When a surface Si atom (bonded to F and 2 Si, and to N of the adsorbate; 1.3 Å below the adsorbate-free surface's top heavy atom) beside intact adsorbed SiMe3(NMe2) on dimerized Si(100) (2×1) with a monolayer of F, one on each dimer atom (0.85 nm⁻² coverage) is calculated with r²SCAN on r²SCAN+rVV10 geometries, the Bader charge of Si (ground state) is 1.26 e and the Bader charge of Si (with the core hole, counting its charge) is 0.21 e.

When the reaction CHO2* → H* + CO2 at a full inhibitor layer of HCOOH (bound by HCOOH → CHO2* + ½ H2; 7.6 per nm²) on clean (0001) facet of Ru (1.57 nm² surface unit cell) is calculated with transition-state theory on r²SCAN+rVV10 (remark: this method missed its lab check on layers' densities and losses; a higher saddle may lie on the way), the log10 of the net rate per site in s⁻¹, ignoring competing reactions (150 °C) is 3.6, the log10 of the net rate per site in s⁻¹, ignoring competing reactions (250 °C) is 5.4, the log10 of the net rate per site in s⁻¹, ignoring competing reactions (350 °C) is 6.7 and the log10 of the net rate per site in s⁻¹, ignoring competing reactions (450 °C) is 7.6.

We ran B3LYP-D4/C-PCM on the second transition state in the aqueous cleavage of the Ge-Si bond of Ge(SiH3)(OH)2-SiH3 (a cluster model of SiGe) by HO2⁻ (keeping its O-O bond) (3 further explicit waters, etchant at 1 mol/L, associative path; at this point: Ge-Si breaks and H transfer) and found that its Ge-Si distance (bond to the leaving group) is 3.693 Å and its magnitude of the imaginary frequency is 899 cm-1.

When BCl<sub>3</sub> on unpassivated RuAl(110) (molecular adsorption, coverage 1.00 nm⁻²) is calculated with r²SCAN+rVV10 (remark: at best metastable, as a reacted form is lower in r2SCAN+rVV10), the net Bader charge on the adsorbate is -0.05 e and the work function change on adsorption is -0.65 eV.

When a C atom (bonded to H and 2 N, and to 2 W of the surface) of intact adsorbed 1,2,4-triazole on uncovered (110) face of tungsten (0.88 nm⁻² coverage) is calculated with r²SCAN on r²SCAN+rVV10 geometries, the Bader charge of C (ground state) is 0.22 e, the Bader charge of C (with the core hole, counting its charge) is -0.55 e and the adsorbate's gain of Bader electrons with the core hole (which overstates the charge transfer) is 0.75.

We ran rev-vdW-DF2//r²SCAN+rVV10 on the reaction O-Ru(EtCp)* + O3 → O-Ru(EtCpO3)* (oxidant's insertion; following O-H* + Ru(EtCp)(dmpd) → O-Ru(EtCp)* + Hdmpd; the grafted Ru is bonded to one O and one OH of the surface; dmpd = 2,4-dimethylpentadienyl) on α-cristobalite SiO<sub>2</sub>(101) surface with a single-silanol density of 4.9 nm⁻² (surface cell area 1.63 nm²) (remark: not checked against measurements; a spin crossing wasn't calculated; its electronic state is in doubt; one determinant describes ozone poorly; the surface has already gained unpaired spins) and found that its activation barrier (from the adsorbed state) is 0.83 eV and its overall barrier (largest rise from any state to a later one) is 0.83 eV.

We ran a collision-limit estimate on ωB97M(2)//PBE0-D3(BJ) on the gas-phase reaction NbO(OH)3 → NbO(OH)2 + OH (remark: not checked against measurements) and found that its log10 of an upper bound on the high-pressure rate constant in s⁻¹ (200 °C) is -36.2, its log10 of an upper bound on the high-pressure rate constant in s⁻¹ (300 °C) is -26.7 and its log10 of an upper bound on the high-pressure rate constant in s⁻¹ (400 °C) is -20.0.

We ran CCSD(T)//ωB97X-D3(BJ) on the gas-phase dissociation SiHBr2I → SiHBrI + Br (remark: not checked against measurements) and found that its bond dissociation energy at 0 K is 3.78 eV.

We ran PBEsol ΔSCF on r²SCAN+rVV10 geometries on a C atom (bonded to O and Ru, and to 2 Mo of the surface) of intact adsorbed tricarbonyl(1,3-cyclohexadiene)ruthenium on Mo(110)-(2×1) with 0.5 ML of O in threefold hollow sites (0.89 nm⁻² coverage) (remark: not checked against measurements; at best metastable, as a reacted form is lower) and found that its core-level C 1s binding-energy shift (relative to C bonded to O and Ru in gaseous Ru(chd)(CO)3, after adding the adsorbate-free surface's work function) is -2.33 eV.

We ran DFT (r2SCAN) on an O atom (bonded to 2 Ga and 2 Zn; to 2 Ga and 1 Zn without the defect; 3.19 Å from the defect) at an O vacancy (charge 0; the missing O was bonded to 1 In and 2 Ga; nearest metals Ga at 1.6 Å, In at 1.7 Å, Ga at 2.5 Å, Zn at 3.0 Å and Ga at 3.5 Å) in low-density amorphous structure of InGaZnO<sub>4</sub> at 5.53 grams per cubic centimetre (remark: not checked against measurements; a learned potential made the glass; with the core hole its sign may differ) and found that its initial-state O 1s binding-energy shift (relative to its element's mean in the defect-free film) is 0.16 eV and its initial-state O 1s binding-energy shift (relative to the same atom without the defect) is -0.14 eV.

When an O atom (bonded to 1 In, 1 Ga and 1 Zn; 3.60 Å from the defect) at an O vacancy (charge 0; the missing O was bonded to 1 Ga and 2 Zn; nearest metals Zn at 1.5 Å, Ga at 1.6 Å, Zn at 1.8 Å, Zn at 3.4 Å and In at 3.6 Å) in amorphous In-Ga-Zn oxide (In:Ga:Zn = 1:1:4) is calculated with HSE06 on r²SCAN geometries (remark: such values missed their lab check; a learned potential made the glass), the quadrupole coupling C_Q of ¹⁷O is 5.33 MHz.

When gaseous ZnCl(hfac) (hfac: hexafluoroacetylacetonato) is calculated with PBE0-D3(BJ), the dipole moment is 2.72 D, the HOMO energy is -8.63 eV, the computed HOMO-LUMO gap is 5.18 eV, the zero-point energy is 180.5 kJ/mol, the standard entropy at 298 K is 514 J/(mol K) and the harmonic wavenumber of the strongest infrared band is 1209 cm-1.

When V<sub>2</sub>CAs MAX phase (r2SCAN-relaxed structure) is calculated with r²SCAN + Boltzmann transport with a constant mean free path (remark: not checked against measurements), the transverse orbital magnetoresistance Δρ/ρ (averaged over three axes, with field times mean free path at 100 T nm) is 0.70 %, the transverse orbital magnetoresistance Δρ/ρ (averaged over three axes, with field times mean free path at 1000 T nm) is 25 %, the longitudinal orbital magnetoresistance Δρ/ρ (averaged over three axes, with field times mean free path at 100 T nm) is 0.33 % and the longitudinal orbital magnetoresistance Δρ/ρ (averaged over three axes, with field times mean free path at 1000 T nm) is 11 %.

When the reaction [C2H3O2]* + MoF6 → F* + [C2H3O2]MoF5 at a full inhibitor layer of acetic acid (bound by AcOH + NH2* → C2H3O2* + NH3; 4.3 per nm²), less one molecule per cell, on amorphous Si<sub>3</sub>N<sub>4</sub> surface with 4.3 NH<sub>2</sub> nm⁻² and 4.3 NH nm⁻² (1.16 nm² surface unit cell) is calculated with r²SCAN+rVV10 (remark: not checked against measurements; its edge-sharing tetrahedra may be unusually reactive; one patch of a glass that a learned potential made; the by-product is still bonded; the slab has a lower form), the reaction energy (from the separated reactants to an intermediate that still holds the by-product) is 0.18 eV.

We ran transition-state theory on RPBE on an isolated Cu adatom on Co(0001) whose top layer contains Ir at a fraction of 1/4 (remark: not checked against measurements; the added element's arrangement is assumed; only a scale, as the barrier is under 3 kT) and found that its rate per path of hopping in the easiest direction (100 °C) is 1.3e+11 s⁻¹, its rate per path of hopping in the easiest direction (250 °C) is 2.7e+11 s⁻¹ and its rate per path of hopping in the easiest direction (400 °C) is 4e+11 s⁻¹.

When a substrate-free HfO<sub>2</sub> film with a thickness of 8 cation layers, cut parallel to the (110) plane of the polar Pca21 crystal (polarization along c, H<sub>2</sub>O adsorbed on both sides, 5 per side per 36 Å² surface cell) is calculated with LDA on r²SCAN+rVV10 geometries (remark: not checked against measurements), the energy relative to the bulk monoclinic (P21/c) phase and free H2O at 0 K is -409.1 meV per cation and the energy of the crystal that it was cut from relative to the bulk monoclinic (P21/c) phase is 48.6 meV per cation.

We ran transition-state theory on rev-vdW-DF2//r²SCAN+rVV10 on MoCl5 adsorbed on a full inhibitor layer of acetic acid (bound by AcOH → C2H3O2* + ½ H2; 6.7 per nm²), less one molecule per cell, on clean (111) facet of Cu (1.48 nm² supercell, gas pressure 10 Pa) (remark: not checked against measurements; it binds more strongly between the inhibitors; the adsorbed precursor is ionized, so this holds only at about one per cell; with estimated vibrations) and found that its log10 of the equilibrium fractional coverage by the intact molecule, ignoring reactions (400 °C) is -5.4.

We ran r²SCAN+rVV10 on a substrate-free Hf<sub>0.5</sub>Zr<sub>0.5</sub>O<sub>2</sub> film with a thickness of 6 cation layers, cut parallel to the (001) plane of the polar Pca21 crystal (polar axis c, Hf and Zr in alternate planes, with 1 × (O replaced by N on the positive face and O replaced by F on the negative face) per 26 Å² cell) (remark: not checked against measurements) and found that its mean bond length of N bound to 4 cations (inside the film) is 2.12 Å and its mean Bader charge of N bound to 4 cations (inside the film) is -1.66 e.

When wurtzite AlN doped with 25% La on the cation sites, with the dopants aligned in continuous columns along the c axis (stress: 0, cell: Al<sub>36</sub>La<sub>12</sub>N<sub>48</sub>, polarization reversal path: lowest found without constraints, formula units switched: 48) is calculated with HSE06 on r²SCAN+rVV10 geometries (remark: not checked against measurements), the switching barrier is 61.7 meV per formula unit.

We ran optB88-vdW//rev-vdW-DF2 on the Al(CH<sub>3</sub>)I<sub>2</sub> adsorbate on the Al/Sc-terminated Al<sub>3</sub>Sc(111) facet (remark: the same calculation in rev-vdW-DF2 missed its lab check) and found that its adsorption energy (negative if bound) is -2.23 eV and its formation energy (against Al(s), CH4(g), HI(g) and H2(g)) is -3.74 eV.

We ran harmonic transition-state theory on r²SCAN+rVV10//rev-vdW-DF2 on Ir(CH<sub>3</sub>)F<sub>5</sub>* → IrF<sub>5</sub>* + CH<sub>3</sub>* on Al/Ir-terminated IrAl(110) (remark: the same calculation in rev-vdW-DF2 missed its lab check on barriers; only an estimate, as no saddle converged) and found that its log10 of the forward rate constant in s⁻¹ (200 °C) is -0.1, its log10 of the forward rate constant in s⁻¹ (300 °C) is 2.1, its log10 of the forward rate constant in s⁻¹ (400 °C) is 3.8 and its log10 of the backward rate constant in s⁻¹ (300 °C, per site at unit coverages) is -7.6.

When the reaction H* + H* → H2(g) (recombinative desorption; both atoms leave one Ge atom) with both atoms from the first of two neighbouring top atoms that aren't dimerised (GeH-H and GeH-H) on H-covered Si(001)-2×1, with its top layer of Ge (surface cell area 2.36 nm²) is calculated with ωB97M-V//r²SCAN+rVV10 (remark: r2SCAN+rVV10 missed its lab check on barriers), the activation barrier is 1.80 eV and the reverse barrier (from the adsorbed products) is 0.52 eV.

When an N atom (bonded to 1 Si at 1.94 Å and 3 Ga at 1.97 to 2.13 Å; 1.9 Å from the defect's centre; 0.6 Å into the Al0.25Ga0.75N from the interface at the N face (000-1) of Al0.25Ga0.75N) at a Si dangling bond (backed by three N) (charge +1; 0.6 Å into the amorphous Si3N4 from the interface at the N face (000-1) of Al0.25Ga0.75N) in a stack of Si3N4 on the polar faces of Al0.25Ga0.75N is calculated with PBEsol ΔSCF on HSE06 geometries (remark: atoms' shifts narrowly missed their lab check; one small model of the interface), the core-level N 1s binding-energy shift (relative to the same atom without the defect) is 1.64 eV, the initial-state part of the N 1s shift (relative to the same atom without the defect) is 1.77 eV and the final-state (screening) part of the N 1s shift (relative to the same atom without the defect) is -0.13 eV.

We ran r²SCAN+rVV10 on a surface O atom (bonded to 3 Al, and to W of the adsorbate; 0.1 Å below the adsorbate-free surface's top heavy atom) beside intact adsorbed W(NtBu)2(NMe2)2 on bare α-Al2O3(0001) (coverage 0.73 per nm²) and found that its shortest bond length O-Al is 1.76 Å, its longest bond length O-Al is 1.89 Å and its bond length O-W (to the adsorbate) is 2.66 Å.